First-principles data

| crystal | space group | theory | birefringence | refractive index |
|---|---|---|---|---|
| orthorhombic Gd2SrO4 | Pnma, no. 62 | HSE06, on the structure from r²SCAN, of the electrons alone, at long wavelengths | 0.054 | 1.964 |
| CaCdSi2P4 | I-4 | r²SCANh, of the electrons alone, at long wavelengths | 0.193 | 2.979 |
| monoclinic W2SrO6 | C2/m, no. 12 | HSE06, of the electrons alone, at long wavelengths | 0.628 | 2.084 |
| Ba5Nb3O13 | P63/m | HSE06, on the structure from r²SCAN, of the electrons alone, at long wavelengths | 0.012 | 1.757 |
| InSbTe3 | R3m | HSEsol, of the electrons alone, at long wavelengths | 0.739 | 4.726 |
| rhombohedral ZnBa3O4 | R-3c, no. 167 | r²SCANh, of the electrons alone, at long wavelengths | 0.033 | 1.949 |
| Ga3BN4 | Cm | r²SCAN, of the electrons alone, at long wavelengths | 0.047 | 2.322 |
| monoclinic Ge2TeS | P21/m, no. 11 | HSE06, of the electrons alone, at long wavelengths | 1.116 | 4.608 |
| cubic Cr4InLiS8 | F-43m, no. 216 | HSE06, on the structure from r²SCAN, of the electrons alone, at long wavelengths | 0.000 | 2.662 |
| La3Sc5O12 | Ia-3d | HSE06+D3, of the electrons alone, at long wavelengths | 0.000 | 1.965 |
| orthorhombic AlY3O6 | Cmc21, no. 36 | r²SCANh, of the electrons alone, at long wavelengths | 0.020 | 1.884 |
| Gd3FeO6 | Cmc21 | HSE06, on the structure from r²SCAN+rVV10, of the electrons alone, at long wavelengths | 0.046 | 2.020 |
| orthorhombic LiO2 | - | HSE06, on the structure from r²SCAN, of the electrons alone, at long wavelengths | 0.134 | 1.655 |
| CuAu-ordered GaInSb2 | P-4m2, no. 115 | HSEsol, of the electrons alone, at long wavelengths | 0.005 | 3.784 |
| rhombohedral Lu4Ba3O9 | R3, no. 146 | r²SCAN0, of the electrons alone, at long wavelengths | 0.024 | 1.902 |
| trigonal WTiZnBa3O9 | P3m1, no. 156 | r²SCANh, of the electrons alone, at long wavelengths | 0.046 | 2.121 |